Calculated properties

| Compound | System | Method | Remark | Charge state stable for all Fermi levels in the Si band gap [e] |
|---|---|---|---|---|
| O-vacancy defect near the interface between SiO2 and Si(111) | distance to interface 1 = 4.5 Å, in a-SiO2, Si coordination number 2 | HSE06 | one site in one model; shallow levels aren't counted | 0.00 |